Compound  Space group  Case  Method  Remark  net magnetic moment μ [μ_B/atom]
Ca2WCrO6  P21/c  -  DFT (r2SCAN)  -  0.4
SmTe  Fm-3m  -  DFT (r2SCAN)  -  2.9
Mn2P2S3Se3  R3  -  vdW-DF-cx  -  0.0
trigonal SrMn2As2  P-3m1, no. 164  -1.6% equibiaxial strain in (0001)  BLYP  -  0.0
tetragonal NaFeNb2O6  P4/mmm, no. 123  at a pressure of 5 GPa  DFT (PBEsol)  doubtful: the cells may be in different spin or electronic states, so their differences needn't come from the stated change  0.3
tetragonal MnGa2Se4  I-42m, no. 121  -0.8% equibiaxial strain in (001)  DFT-LDA  -  0.0
orthorhombic FeMnNi  Fmm2, no. 42  -  DFT (PBE)  -  0.0
Ti3ReS5Se3  P3m1  on the lattice of Mo3ReS5Se3  PBE+D3(BJ)  -  0.0
hexagonal FeSb  P6_3/mmc, no. 194  ferromagnetically ordered  DFT (r2SCAN)  -  1.0
tetragonal Gd2O2Te  I4/mmm, no. 139  constrained to the La2O2Te lattice  PBE0  -  2.8
monoclinic FeTi2Te3Se  Cm, no. 8  -  DFT (PBE)  -  0.3
MnBiS2Cl  C2/m  +2% biaxial strain in the (001) plane  BLYP+U  -  1.0